First-principles data

| Formula | Case | Method | Remark | Average length of bonds to La [Å] |
|---|---|---|---|---|
| tetragonal HfO2:La,P (P42/nmc, 9.38% La and 9.38% P relative to all cations) | fully relaxed, single Hf26La3P3O64 SQS | r2SCAN+rVV10 | the tetragonal cell is distorted, and is tetragonal only on average | 2.419 |